First-principles data

Crystal; Symmetry; System; Functional; Remark; Density of states within about 0.4 eV of the Fermi level [states/eV per atom]; Spin polarisation near the Fermi level [%]; Net spin moment of the cell [μB]; Largest spin moment on one atom [μB]
Cr3GaC2; P6_3/mmc; Sb dopant on a Cr site (6-fold site), 1 in 24; DFT-PBEsol; doubtful; 0.916; 8.02; 9.153; 0.937